crystal	case	functional	remark	¹¹⁵In nuclear quadrupole coupling constant (C_Q) [MHz]	quadrupole asymmetry parameter η
amorphous InGaZnO4 (cooled at 270 K/ps)	In atom (bonded to 6 O; 3.76 Å from the defect) (the higher in coupling of 2 such) at an O vacancy holding one H (charge +1; as H on metal; the missing O was bonded to 1 In and 3 Zn; nearest metals Zn at 1.9 Å, Zn at 2.3 Å, In at 2.6 Å, Zn at 2.9 Å and Ga at 3.2 Å)	r2SCAN	such values missed their lab check, which had only other elements; a learned potential made the glass; includes a lasting rearrangement of the glass	-99	0.29